- Ga-Zn-O in the amorphous phase (Ga:Zn at. ratio 5:1), O atom (bonded to 2 Ga and 1 Zn; to 3 Ga and 1 Zn without the defect; 3.12 Å from the defect) at interstitial H (charge +1; as a hydroxyl; nearest metals Ga at 2.4 Å, Ga at 2.5 Å, Ga at 2.7 Å, Ga at 3.1 Å and Ga at 3.4 Å): LAK on r2SCAN geometries (remark: such values missed their lab check; a learned potential made the glass; includes a lasting rearrangement of the glass) electric quadrupole coupling constant C_Q of the O-17 nucleus 4.64 MHz
- diamond-cubic Ge, silicon-silicon pair (Si_Ge–Si_Ge), experimental lattice constants, q = 0: r2SCAN average net Bader charge of 6 germanium atoms at a distance of 3.0 Å from the defect centre -0.09 e, average net Bader charge of 8 germanium atoms at a distance of 4.2 Å from the defect centre 0.00 e, average net Bader charge of 2 germanium atoms at a distance of 5.0 Å from the defect centre 0.00 e
- 4H-SiC, chlorine atom occupying a carbon lattice site (Cl_C), 4H phase, 1×10²⁰ cm⁻³ defects on C h sites, charge state -1, at 300 K, within the RTA, without free-carrier scattering: PBEsol (partly with r2SCAN force constants) + T-matrix and Boltzmann transport (remark: the same calculation in r2SCAN missed its lab check on dopants that give free carriers; the defect's scattering is probably a little low; from a small supercell, whose images affect the defect strongly) phonon frequency at 50% cumulative lattice thermal conductivity 2.6 THz, mean free path below which phonons carry 50% of the heat 1800 nm
- bare TiN(100), ordered monolayer of the phosphonic acid C11H26NO3P (R-PO(OH)2 → RPO3H* + ½ H2, R = 11-aminoundecyl), 4.48 molecules per nm², 2 per cell: optB88-vdW on rev-vdW-DF2 geometries (remark: this kind of calculation missed its lab check; such changes were mostly too negative; noisy by about 0.05 eV) coating-induced work function change 0.32 eV